crystal; symmetry; case; method; remark; result
monoclinic gallia; -; Tc-on-Ga substitution, lowest formation energy configuration for each q; r²SCAN; "the supercell may bias an open shell's anisotropy; not checked against measurements"; "lowest principal value of the elastic dipole (positive if it expands the crystal) (charge 0) 3.9 eV; middle principal value of the elastic dipole (positive if it expands the crystal) (charge 0) 5.2 eV; highest principal value of the elastic dipole (positive if it expands the crystal) (charge 0) 8.2 eV"
orthorhombic hafnium dioxide; Pca2_1; defect pair of Hf-site Mg and an O vacancy (Mg(Hf)–V(O)), minimum-energy configuration at every charge state; DD-r2SCAN; "the supercell may bias an open shell's anisotropy; not checked against measurements"; "lowest principal value of the elastic dipole (positive if it expands the crystal) (charge -1, Fermi level at the valence band top) -3.8 eV; middle principal value of the elastic dipole (positive if it expands the crystal) (charge -1, Fermi level at the valence band top) 1.7 eV; highest principal value of the elastic dipole (positive if it expands the crystal) (charge -1, Fermi level at the valence band top) 4.1 eV"
CuAu-I ordered In0.5Ga0.5As; P-4m2; defect pair of Ga-site Si and H at an interstitial site (Si(Ga)–H(i)), chemically ordered alloy, most stable configuration at every charge state; DD-r2SCAN; not checked against measurements; "lowest principal value of the elastic dipole (positive if it expands the crystal) (charge 0) -1.1 eV; middle principal value of the elastic dipole (positive if it expands the crystal) (charge 0) -0.2 eV; highest principal value of the elastic dipole (positive if it expands the crystal) (charge 0) 0.8 eV"
aluminium arsenide; -; P at an interstitial site (P(i)), in the lowest-energy configuration along its migration path; PBEsol; "a rival form or path lies close; not checked against measurements"; "lowest principal value of the elastic dipole (positive if it expands the crystal) (charge +1, Fermi level at the valence band top) 4.1 eV; middle principal value of the elastic dipole (positive if it expands the crystal) (charge +1, Fermi level at the valence band top) 7.3 eV; highest principal value of the elastic dipole (positive if it expands the crystal) (charge +1, Fermi level at the valence band top) 15.2 eV"
cubic diamond (carbon); -; Au at an interstitial site (Au(i)), in the lowest-energy configuration along its migration path; PBEsol; the same calculation in r2SCAN missed its lab check; "lowest principal value of the elastic dipole (positive if it expands the crystal) (charge -1, Fermi level at the valence band top) 55.7 eV; middle principal value of the elastic dipole (positive if it expands the crystal) (charge -1, Fermi level at the valence band top) 62.0 eV; highest principal value of the elastic dipole (positive if it expands the crystal) (charge -1, Fermi level at the valence band top) 96.8 eV"
c-indium sesquioxide; -; Ca at an interstitial site (Ca(i)), in the lowest-energy configuration along its migration path; HSE06; not checked against measurements; "lowest principal value of the elastic dipole (positive if it expands the crystal) (charge +2, Fermi level at the valence band top) 16.8 eV; middle principal value of the elastic dipole (positive if it expands the crystal) (charge +2, Fermi level at the valence band top) 16.8 eV; highest principal value of the elastic dipole (positive if it expands the crystal) (charge +2, Fermi level at the valence band top) 17.4 eV"
wurtzite AlN; P63mc; Ge on Al's site next to a vacancy of N, in its lowest form at each charge; DD-r2SCAN; not checked against measurements; "lowest principal value of the elastic dipole (positive if it expands the crystal) (charge +1, Fermi level at the valence band top) -5.4 eV; middle principal value of the elastic dipole (positive if it expands the crystal) (charge +1, Fermi level at the valence band top) 0.3 eV; highest principal value of the elastic dipole (positive if it expands the crystal) (charge +1, Fermi level at the valence band top) 7.4 eV"
gallium(III) nitride; -; defect pair of Ga-site B and N-site O (B(Ga)–O(N)), minimum-energy configuration at every charge state; HSE06; not checked against measurements; "lowest principal value of the elastic dipole (positive if it expands the crystal) (charge +1, Fermi level at the valence band top) -17.3 eV; middle principal value of the elastic dipole (positive if it expands the crystal) (charge +1, Fermi level at the valence band top) -13.6 eV; highest principal value of the elastic dipole (positive if it expands the crystal) (charge +1, Fermi level at the valence band top) -0.3 eV"
zinc-blende carborundum; -; Si-site Mg (Mg(Si)), minimum-energy configuration at every charge state; r²SCAN; not checked against measurements; "lowest principal value of the elastic dipole (positive if it expands the crystal) (charge -1, Fermi level at the valence band top) 6.4 eV; middle principal value of the elastic dipole (positive if it expands the crystal) (charge -1, Fermi level at the valence band top) 13.0 eV; highest principal value of the elastic dipole (positive if it expands the crystal) (charge -1, Fermi level at the valence band top) 13.0 eV"
monoclinic indium gallium zinc oxide; P2/m; defect pair of O-site F and Zn-site Li (F(O)–Li(Zn)), cation-ordered cell, minimum-energy defect configuration for every charge state; HSE06; "the supercell may bias an open shell's anisotropy; not checked against measurements"; "lowest principal value of the elastic dipole (positive if it expands the crystal) (charge +1, Fermi level at the valence band top) 1.7 eV; middle principal value of the elastic dipole (positive if it expands the crystal) (charge +1, Fermi level at the valence band top) 1.8 eV; highest principal value of the elastic dipole (positive if it expands the crystal) (charge +1, Fermi level at the valence band top) 2.8 eV"
sinoite (disilicon dinitride oxide); -; Si-site Cu (Cu(Si)), minimum-energy configuration at every charge state; r²SCAN; not checked against measurements; "lowest principal value of the elastic dipole (positive if it expands the crystal) (charge -3, Fermi level at the valence band top) 11.5 eV; middle principal value of the elastic dipole (positive if it expands the crystal) (charge -3, Fermi level at the valence band top) 17.0 eV; highest principal value of the elastic dipole (positive if it expands the crystal) (charge -3, Fermi level at the valence band top) 19.6 eV"
B20 cobalt monosilicide; P2_13; Si-site In (In(Si)); PBEsol; not checked against measurements; "lowest principal value of the elastic dipole (positive if it expands the crystal) 12.7 eV; middle principal value of the elastic dipole (positive if it expands the crystal) 12.7 eV; highest principal value of the elastic dipole (positive if it expands the crystal) 18.4 eV"
elemental silicon; -; defect pair of F at an interstitial site and F at an interstitial site (F(i)–F(i)), minimum-energy configuration at every charge state; DD-r2SCAN; the pair may not be bound; "lowest principal value of the elastic dipole (positive if it expands the crystal) (charge +2, Fermi level at the valence band top) 8.5 eV; middle principal value of the elastic dipole (positive if it expands the crystal) (charge +2, Fermi level at the valence band top) 15.9 eV; highest principal value of the elastic dipole (positive if it expands the crystal) (charge +2, Fermi level at the valence band top) 22.9 eV"
C54 titanium disilicide; -; Ti-site Rh (Rh(Ti)); RPBE; not checked against measurements; "lowest principal value of the elastic dipole (positive if it expands the crystal) -5.0 eV; middle principal value of the elastic dipole (positive if it expands the crystal) -3.5 eV; highest principal value of the elastic dipole (positive if it expands the crystal) -1.6 eV"
zinc-blende boron nitride; -; B interstitial (B(i)), minimum-energy configuration at every charge state; HSE06; not checked against measurements; "lowest principal value of the elastic dipole (positive if it expands the crystal) (charge 0) 20.2 eV; middle principal value of the elastic dipole (positive if it expands the crystal) (charge 0) 29.0 eV; highest principal value of the elastic dipole (positive if it expands the crystal) (charge 0) 44.1 eV"
cubic yttrium(III) oxide; -; defect pair of an O interstitial and an O interstitial (O(i)–O(i)), minimum-energy configuration at every charge state; r²SCAN; not checked against measurements; "lowest principal value of the elastic dipole (positive if it expands the crystal) (charge 0) 4.6 eV; middle principal value of the elastic dipole (positive if it expands the crystal) (charge 0) 16.2 eV; highest principal value of the elastic dipole (positive if it expands the crystal) (charge 0) 19.7 eV"